First-principles data

* La$_2$NaNbO$_6$ [R3, no. 146], neutral lanthanum vacancy (V$_{\mathrm{La}}$) (site 2 of 2), supercell of 30 atoms: r²SCAN net spin moment of the cell 3 μB, largest spin moment on one atom 0.689 μB
* F$_5$H$_2$K$_2$MnO [P2$_1$/m, no. 11], substitutional sulfur impurity at the oxygen site (S$_{\mathrm{O}}$), 1 in every 4 substituted: r²SCAN (remark: not the ground state) net spin moment of the cell 16 μB, largest spin moment on one atom 3.438 μB
* macedonite (O$_3$PbTi), substitutional chromium impurity at the titanium site (Cr$_{\mathrm{Ti}}$), 1 in every 8 substituted: PBEsol+U net spin moment of the cell 2 μB, largest spin moment on one atom 2.364 μB
* CdCu$_2$S$_4$Si [Pmn2$_1$, no. 31], substitutional niobium impurity at the cadmium site (Nb$_{\mathrm{Cd}}$), 1 in every 4 substituted: r²SCAN+rVV10 net spin moment of the cell 1 μB, largest spin moment on one atom 0.644 μB
* wolframite-type ScNbO4 [P2/c], Ce substituting for Sc, 1 in 4: r²SCAN net spin moment of the cell 1 μB, largest spin moment on one atom 0.882 μB
* Li$_2$MgSi [F$\bar{4}$3m, no. 216], neutral magnesium vacancy (V$_{\mathrm{Mg}}$), supercell of 64 atoms: LDA (remark: doubtful: the moment doesn't fit the electron count, so bands are partly filled on this k-mesh) net spin moment of the cell 1.707 μB, largest spin moment on one atom 0.037 μB
* As$_2$Ba$_2$Mn$_2$O [C2/m, no. 12], substitutional fluorine impurity at the oxygen site (F$_{\mathrm{O}}$), 1 in every 4 substituted: PBEsol (remark: doubtful) net spin moment of the cell 0.003 μB, largest spin moment on one atom 3.414 μB
* β-Ge3N4 [P63/m], Sc substituting for Ge, 1 in 12: r²SCAN net spin moment of the cell 1 μB, largest spin moment on one atom 0.304 μB
* Cr$_2$O$_8$Sr$_3$ [C2, no. 5], neutral strontium vacancy (V$_{\mathrm{Sr}}$) (10-fold site), supercell of 26 atoms: HSE06 net spin moment of the cell 2 μB, largest spin moment on one atom 0.837 μB
* MoNb$_2$S$_8$V [P$\bar{6}$m2, no. 187], substitutional phosphorus impurity at the sulfur site (P$_{\mathrm{S}}$) (site 2 of 4), 1 in every 24 substituted: r²SCAN+D3(BJ) (remark: doubtful) net spin moment of the cell 8.172 μB
* HfSn2Se6 [P-3m1], neutral Se vacancy (site 1 of 3), 36-atom cell: MS0 (remark: doubtful: the moment doesn't fit the electron count, so bands are partly filled on this k-mesh) net spin moment of the cell 1.171 μB, largest spin moment on one atom 0.164 μB
* BiF$_6$Rb$_3$ [R3, no. 146], neutral rubidium vacancy (V$_{\mathrm{Rb}}$) (site 3 of 3), supercell of 30 atoms: GAM net spin moment of the cell 1 μB, largest spin moment on one atom 0.253 μB
* CaO$_4$Ti$_2$ [Cmcm, no. 63], substitutional vanadium impurity at the titanium site, 1 in every 12 substituted: HSE06 net spin moment of the cell 1 μB, largest spin moment on one atom 2.229 μB
* AgCdKS$_2$ [P2/c, no. 13], neutral silver-on-cadmium antisite (Ag$_{\mathrm{Cd}}$), supercell of 30 atoms: EV93 net spin moment of the cell 1 μB, largest spin moment on one atom 0.189 μB
* BaCoH$_6$Na [F$\bar{4}$3m, no. 216], substitutional yttrium impurity at the barium site (Y$_{\mathrm{Ba}}$), 1 in every 4 substituted: r²SCAN (remark: doubtful: the moment doesn't fit the electron count, so bands are partly filled on this k-mesh) net spin moment of the cell 0.556 μB, largest spin moment on one atom 0.096 μB
* cubic spinel Ga$_2$O$_4$Zn, substitutional gold impurity at the gallium site (Au$_{\mathrm{Ga}}$), dopant: Au, 12.5%: PBEsol+SOC (remark: doubtful: the moment doesn't fit the electron count, so bands are partly filled on this k-mesh) net spin moment of the cell 1.835 μB, largest spin moment on one atom 0.778 μB, largest orbital moment on one atom, in size 0.246 μB
* Co$_3$Fe$_4$Mn [R$\bar{3}$m, no. 166], neutral manganese vacancy (V$_{\mathrm{Mn}}$), supercell of 32 atoms: r²SCAN (remark: doubtful) net spin moment of the cell 74.94 μB
* O$_5$Sr$_3$Ti [I4/mcm, no. 140], substitutional rubidium impurity at the strontium site (Rb$_{\mathrm{Sr}}$) (10-fold site), 1 in every 12 substituted: WC net spin moment of the cell 1 μB, largest spin moment on one atom 0.265 μB
* Na$_2$O$_6$SiTe [R3, no. 146], neutral tellurium vacancy (V$_{\mathrm{Te}}$), supercell of 40 atoms: r²SCAN+D3(BJ) net spin moment of the cell 6 μB, largest spin moment on one atom 0.740 μB
* BiBr$_6$CsGe [P312, no. 149], substitutional selenium impurity at the bromine site (Se$_{\mathrm{Br}}$), 1 in every 18 substituted: r²SCAN net spin moment of the cell 0.999 μB, largest spin moment on one atom 0.250 μB
* Ba$_2$O$_6$SrTe [R$\bar{3}$, no. 148], substitutional sodium impurity at the barium site (Na$_{\mathrm{Ba}}$), 1 in every 8 substituted: r²SCAN net spin moment of the cell 1 μB, largest spin moment on one atom 0.057 μB
* Ga5AlP3As3 [P3m1], neutral As vacancy (site 2 of 3), 36-atom cell: EV93 (remark: doubtful) net spin moment of the cell 1.001 μB, largest spin moment on one atom 0.127 μB
* O$_6$Sr$_2$TiZr [C2/m, no. 12], neutral zirconium vacancy (V$_{\mathrm{Zr}}$), supercell of 40 atoms: PBEsol (remark: doubtful: the moment doesn't fit the electron count, so bands are partly filled on this k-mesh) net spin moment of the cell 3.778 μB, largest spin moment on one atom 0.437 μB
* CdMg$_2$O$_6$Te [R3, no. 146], neutral tellurium vacancy (V$_{\mathrm{Te}}$), supercell of 40 atoms: revTPSS net spin moment of the cell 6 μB, largest spin moment on one atom 0.702 μB